{"formula": "low-density non-crystalline InGaZnO₄ (mass density 5.53 g/cm³)", "case": "O atom (neighbours Ga at 1.85 Å (which has 5 O), Zn at 1.97 Å (5 O), Zn at 1.98 Å (5 O); 2.31 Å from the defect) with the most spin in its sphere at interstitial H (charge 0; as H on metal; nearest metals Zn at 1.8 Å, Zn at 1.8 Å, Zn at 2.8 Å, Ga at 3.1 Å and Ga at 3.1 Å)", "xc": "LAK on r²SCAN geometries", "remark": "a learned potential made the glass; the structure isn't a minimum in HSE06; this form is never the stable one in HSE06", "¹⁷O a_iso [MHz]": -49.0, "principal ¹⁷O HFCC (smallest in magnitude) [MHz]": -11.0, "¹⁷O hyperfine principal value (intermediate in magnitude) [MHz]": -12.0, "¹⁷O hyperfine coupling A_zz (largest-magnitude principal value) [MHz]": -123}
{"formula": "amorphous 1:4:1 indium-gallium-zinc oxide", "case": "O atom (neighbours Ga at 1.84 Å (which has 3 O), Ga at 1.85 Å (4 O), Zn at 1.98 Å (4 O); 3.17 Å from the defect) at an O vacancy (charge +1; the missing O was bonded to 2 Ga and 1 Zn; nearest metals Zn at 1.8 Å, Ga at 1.8 Å, Ga at 2.3 Å, Zn at 3.5 Å and In at 3.6 Å)", "xc": "HSE06 on r²SCAN geometries", "remark": "not checked against measurements; a learned potential made the glass; this form is never the stable one in HSE06", "¹⁷O a_iso [MHz]": -43.3, "principal ¹⁷O HFCC (smallest in magnitude) [MHz]": -28.0, "¹⁷O hyperfine principal value (intermediate in magnitude) [MHz]": -28.5, "¹⁷O hyperfine coupling A_zz (largest-magnitude principal value) [MHz]": -73.3}
{"formula": "non-crystalline Ga-Zn oxide of metal composition Ga:Zn = 1:5", "case": "O atom (neighbours Zn at 1.94 Å (which has 4 O), Zn at 1.99 Å (4 O), Zn at 2.00 Å (4 O), Ga at 2.09 Å (5 O); 2.42 Å from the defect) at interstitial H (charge 0; as H on metal; nearest metals Zn at 1.7 Å, Zn at 1.7 Å, Zn at 2.4 Å, Ga at 3.0 Å and Ga at 3.3 Å)", "xc": "r2SCAN", "remark": "a learned potential made the glass; this form is never the stable one in HSE06", "¹⁷O a_iso [MHz]": -23.4, "principal ¹⁷O HFCC (smallest in magnitude) [MHz]": -3.3, "¹⁷O hyperfine principal value (intermediate in magnitude) [MHz]": -3.5, "¹⁷O hyperfine coupling A_zz (largest-magnitude principal value) [MHz]": -63.3}
{"formula": "amorphous 3:1:2 indium-gallium-zinc oxide", "case": "O atom (neighbours Zn at 2.00 Å (which has 4 O), In at 2.13 Å (5 O), In at 2.14 Å (6 O); H at 2.27 Å; 2.27 Å from the defect) at interstitial H (charge 0; as H on metal; nearest metals Zn at 1.9 Å, In at 2.1 Å, In at 2.4 Å, Zn at 2.8 Å and In at 3.3 Å)", "xc": "r2SCAN", "remark": "a learned potential made the glass; the structure isn't a minimum in HSE06; this form is never the stable one in HSE06", "¹⁷O a_iso [MHz]": -38.0, "principal ¹⁷O HFCC (smallest in magnitude) [MHz]": -9.0, "¹⁷O hyperfine principal value (intermediate in magnitude) [MHz]": -10.0, "¹⁷O hyperfine coupling A_zz (largest-magnitude principal value) [MHz]": -94.0}
{"formula": "amorphous Ga-Zn oxide (Ga:Zn = 2:1)", "case": "O atom (neighbours Ga at 1.85 Å (which has 4 O), Ga at 1.88 Å (3 O), Zn at 1.98 Å (4 O); 2.8 Å from the defect) at an O vacancy (charge +1; the missing O was bonded to 3 Ga; nearest metals Ga at 1.6 Å, Ga at 1.9 Å, Ga at 2.1 Å, Zn at 3.2 Å and Ga at 3.2 Å)", "xc": "LAK on r²SCAN geometries", "remark": "not checked against measurements; a learned potential made the glass; this form is never the stable one in HSE06", "¹⁷O a_iso [MHz]": -63.0, "principal ¹⁷O HFCC (smallest in magnitude) [MHz]": -49.2, "¹⁷O hyperfine principal value (intermediate in magnitude) [MHz]": -49.5, "¹⁷O hyperfine coupling A_zz (largest-magnitude principal value) [MHz]": -90.3}
{"formula": "glassy Ga₂O₃", "case": "O atom (neighbours Ga at 1.83 Å (which has 4 O), Ga at 1.84 Å (3 O), Ga at 1.92 Å (5 O); 2.9 Å from the defect) at an O vacancy (charge +1; the missing O was bonded to 3 Ga; nearest metals Ga at 1.7 Å, Ga at 2.1 Å, Ga at 2.4 Å, Ga at 3.2 Å and Ga at 3.4 Å)", "xc": "HSE06 on r²SCAN geometries", "remark": "not checked against measurements; a learned potential made the glass; this form is never the stable one in HSE06", "¹⁷O a_iso [MHz]": -88.0, "principal ¹⁷O HFCC (smallest in magnitude) [MHz]": -79.0, "¹⁷O hyperfine principal value (intermediate in magnitude) [MHz]": -80.0, "¹⁷O hyperfine coupling A_zz (largest-magnitude principal value) [MHz]": -105}
{"formula": "amorphous 5:1:3 indium-gallium-zinc oxide", "case": "O atom (neighbours Zn at 2.02 Å (which has 5 O), In at 2.15 Å (6 O), In at 2.22 Å (6 O), In at 2.22 Å (6 O); 2.43 Å from the defect) at interstitial H (charge 0; as H on metal; nearest metals Zn at 1.7 Å, In at 2.7 Å, In at 2.9 Å, Zn at 2.9 Å and In at 3.5 Å)", "xc": "LAK on r²SCAN geometries", "remark": "a learned potential made the glass; the structure isn't a minimum in HSE06; this form is never the stable one in HSE06", "¹⁷O a_iso [MHz]": -48.7, "principal ¹⁷O HFCC (smallest in magnitude) [MHz]": -30.2, "¹⁷O hyperfine principal value (intermediate in magnitude) [MHz]": -30.6, "¹⁷O hyperfine coupling A_zz (largest-magnitude principal value) [MHz]": -85.3}
{"formula": "amorphous Ga-Zn oxide (Ga:Zn = 1:2)", "case": "O atom (neighbours Ga at 1.85 Å (which has 4 O), Ga at 1.90 Å (3 O), Zn at 1.94 Å (5 O); 3.06 Å from the defect) at an O vacancy (charge +1; the missing O was bonded to 1 Ga and 3 Zn; nearest metals Ga at 2.0 Å, Zn at 2.2 Å, Zn at 2.3 Å, Zn at 2.7 Å and Zn at 3.3 Å)", "xc": "LAK on r²SCAN geometries", "remark": "not checked against measurements; a learned potential made the glass; this form is never the stable one in HSE06", "¹⁷O a_iso [MHz]": -63.8, "principal ¹⁷O HFCC (smallest in magnitude) [MHz]": -54.5, "¹⁷O hyperfine principal value (intermediate in magnitude) [MHz]": -54.6, "¹⁷O hyperfine coupling A_zz (largest-magnitude principal value) [MHz]": -82.4}
{"formula": "amorphous In-Ga-Zn oxide (In:Ga:Zn = 1:3:6)", "case": "O atom (neighbours Ga at 1.86 Å (which has 4 O), Ga at 1.93 Å (3 O), Zn at 1.93 Å (4 O); 2.73 Å from the defect) at an O vacancy (charge +1; the missing O was bonded to 2 Ga and 1 Zn; nearest metals Ga at 1.7 Å, Zn at 2.6 Å, Zn at 3.1 Å, Ga at 3.2 Å and Zn at 3.5 Å)", "xc": "LAK on r²SCAN geometries", "remark": "not checked against measurements; a learned potential made the glass; this form is never the stable one in HSE06", "¹⁷O a_iso [MHz]": -82.0, "principal ¹⁷O HFCC (smallest in magnitude) [MHz]": -74.0, "¹⁷O hyperfine principal value (intermediate in magnitude) [MHz]": -74.0, "¹⁷O hyperfine coupling A_zz (largest-magnitude principal value) [MHz]": -98.0}
{"formula": "amorphous 1:2:1 indium-gallium-zinc oxide", "case": "O atom (neighbours Ga at 1.85 Å (which has 3 O), Ga at 1.91 Å (4 O), Ga at 2.04 Å (5 O); 2.05 Å from the defect) at an O vacancy holding one H (charge 0; as H on metal; the missing O was bonded to 2 Ga and 1 Zn; nearest metals Ga at 1.6 Å, Zn at 2.1 Å, Ga at 2.3 Å, Ga at 3.1 Å and Zn at 3.1 Å)", "xc": "LAK on r²SCAN geometries", "remark": "not checked against measurements; a learned potential made the glass; this form is never the stable one in HSE06", "¹⁷O a_iso [MHz]": -37.1, "principal ¹⁷O HFCC (smallest in magnitude) [MHz]": -28.4, "¹⁷O hyperfine principal value (intermediate in magnitude) [MHz]": -28.6, "¹⁷O hyperfine coupling A_zz (largest-magnitude principal value) [MHz]": -54.2}
{"formula": "amorphous 1:3:2 indium-gallium-zinc oxide", "case": "O atom (neighbours Ga at 1.87 Å (which has 5 O), Zn at 1.96 Å (4 O), In at 2.11 Å (5 O); H at 2.25 Å; 2.25 Å from the defect) at interstitial H (charge 0; as H on metal; nearest metals Zn at 1.9 Å, In at 2.2 Å, Ga at 2.2 Å, Ga at 3.1 Å and Ga at 3.3 Å)", "xc": "HSE06 on r²SCAN geometries", "remark": "a learned potential made the glass; the structure isn't a minimum in HSE06; this form is never the stable one in HSE06", "¹⁷O a_iso [MHz]": -30.0, "principal ¹⁷O HFCC (smallest in magnitude) [MHz]": 0.0, "¹⁷O hyperfine principal value (intermediate in magnitude) [MHz]": -1.0, "¹⁷O hyperfine coupling A_zz (largest-magnitude principal value) [MHz]": -89.0}
{"formula": "non-crystalline Ga-Zn oxide of metal composition Ga:Zn = 1:1", "case": "O atom (neighbours Ga at 1.80 Å (which has 3 O), Zn at 1.87 Å (4 O), Zn at 1.94 Å (4 O); 1.63 Å from the defect) at an O vacancy (charge +1; the missing O was bonded to 1 Ga and 2 Zn; nearest metals Ga at 1.5 Å, Zn at 2.1 Å, Zn at 2.2 Å, Ga at 2.9 Å and Ga at 3.2 Å)", "xc": "HSE06 on r²SCAN geometries", "remark": "not checked against measurements; a learned potential made the glass; this form is never the stable one in HSE06", "¹⁷O a_iso [MHz]": -58.5, "principal ¹⁷O HFCC (smallest in magnitude) [MHz]": -45.8, "¹⁷O hyperfine principal value (intermediate in magnitude) [MHz]": -46.4, "¹⁷O hyperfine coupling A_zz (largest-magnitude principal value) [MHz]": -83.5}
{"formula": "amorphous In-Ga-Zn oxide (In:Ga:Zn = 1:1:2)", "case": "O atom (neighbours Ga at 1.94 Å (which has 4 O), Zn at 1.94 Å (4 O), Zn at 2.03 Å (4 O); 2.32 Å from the defect) at interstitial H (charge 0; as H on metal; nearest metals Zn at 1.8 Å, Zn at 1.8 Å, Ga at 2.5 Å, Zn at 2.9 Å and Zn at 3.0 Å)", "xc": "LAK on r²SCAN geometries", "remark": "a learned potential made the glass; the structure isn't a minimum in HSE06; this form is never the stable one in HSE06", "¹⁷O a_iso [MHz]": -39.7, "principal ¹⁷O HFCC (smallest in magnitude) [MHz]": -14.6, "¹⁷O hyperfine principal value (intermediate in magnitude) [MHz]": -15.0, "¹⁷O hyperfine coupling A_zz (largest-magnitude principal value) [MHz]": -89.4}
{"formula": "non-crystalline In-Zn oxide of metal composition In:Zn = 1:3", "case": "O atom (neighbours Zn at 1.98 Å (which has 4 O), Zn at 2.07 Å (5 O), Zn at 2.08 Å (4 O), In at 2.22 Å (5 O); H at 2.21 Å; 2.21 Å from the defect) at interstitial H (charge 0; as H on metal; nearest metals Zn at 1.7 Å, Zn at 2.0 Å, Zn at 2.2 Å, Zn at 2.7 Å and Zn at 2.8 Å)", "xc": "HSE06 on r²SCAN geometries", "remark": "a learned potential made the glass; the structure isn't a minimum in HSE06; this form is never the stable one in HSE06", "¹⁷O a_iso [MHz]": -61.0, "principal ¹⁷O HFCC (smallest in magnitude) [MHz]": -31.0, "¹⁷O hyperfine principal value (intermediate in magnitude) [MHz]": -31.0, "¹⁷O hyperfine coupling A_zz (largest-magnitude principal value) [MHz]": -120}
{"formula": "amorphous In-Ga oxide (In:Ga = 3:1)", "case": "O atom (neighbours Ga at 1.92 Å (which has 5 O), In at 2.11 Å (6 O), In at 2.14 Å (6 O), In at 2.63 Å (6 O); 2.02 Å from the defect) at an O vacancy (charge +1; the missing O was bonded to 3 In and 1 Ga; nearest metals Ga at 1.7 Å, In at 1.9 Å, In at 2.4 Å, In at 3.2 Å and Ga at 3.4 Å)", "xc": "LAK on r²SCAN geometries", "remark": "not checked against measurements; a learned potential made the glass; it may ionize in a larger cell; this form is never the stable one in HSE06", "¹⁷O a_iso [MHz]": -47.6, "principal ¹⁷O HFCC (smallest in magnitude) [MHz]": -40.2, "¹⁷O hyperfine principal value (intermediate in magnitude) [MHz]": -40.5, "¹⁷O hyperfine coupling A_zz (largest-magnitude principal value) [MHz]": -62.1}
{"formula": "non-crystalline In-Ga oxide of metal composition In:Ga = 1:2", "case": "O atom (neighbours Ga at 1.83 Å (which has 4 O), In at 2.09 Å (5 O), In at 2.23 Å (6 O); 2.51 Å from the defect) at an O vacancy holding two H (charge +1; as H2; the missing O was bonded to 4 Ga; nearest metals Ga at 1.9 Å, Ga at 2.2 Å, Ga at 2.3 Å, Ga at 2.3 Å and Ga at 3.3 Å)", "xc": "r2SCAN", "remark": "not checked against measurements; a learned potential made the glass; this form is never the stable one in HSE06", "¹⁷O a_iso [MHz]": -58.5, "principal ¹⁷O HFCC (smallest in magnitude) [MHz]": -49.8, "¹⁷O hyperfine principal value (intermediate in magnitude) [MHz]": -50.1, "¹⁷O hyperfine coupling A_zz (largest-magnitude principal value) [MHz]": -75.7}
{"formula": "amorphous 2:1:2 indium-gallium-zinc oxide", "case": "O atom (neighbours Zn at 1.98 Å (which has 4 O), In at 2.12 Å (6 O), In at 2.14 Å (3 O); 3.44 Å from the defect) at an O vacancy holding one H (charge 0; as H on metal; the missing O was bonded to 2 In and 1 Ga; nearest metals Ga at 1.6 Å, In at 1.8 Å, In at 3.2 Å, Ga at 3.2 Å and Zn at 3.5 Å)", "xc": "r2SCAN", "remark": "not checked against measurements; a learned potential made the glass; this form is never the stable one in HSE06", "¹⁷O a_iso [MHz]": -38.0, "principal ¹⁷O HFCC (smallest in magnitude) [MHz]": -23.2, "¹⁷O hyperfine principal value (intermediate in magnitude) [MHz]": -23.6, "¹⁷O hyperfine coupling A_zz (largest-magnitude principal value) [MHz]": -67.3}